Compound & System & Functional & Remark & max. bond angle H-Ge-N [degrees] \\
\hline
gaseous GeH3(hmds)⁻ & doublet, anion of: (bis(trimethylsilyl)amino)germane & ωB97X-D3(BJ) & the ion is at best metastable & 159 \\